Calculated properties

La3RuSi3 in C2/m by DFT-r2SCAN => nearest-neighbour Ru–Si distance 2.37 Å, shortest Si–Si distance 2.47 Å, nearest-neighbour La–Si distance 2.98 Å
Ba4RhTeI2 in P2/m by r2SCAN+rVV10 => nearest-neighbour Ba–Rh distance 2.96 Å, nearest-neighbour Ba–Te distance 3.40 Å, nearest-neighbour Ba–I distance 3.55 Å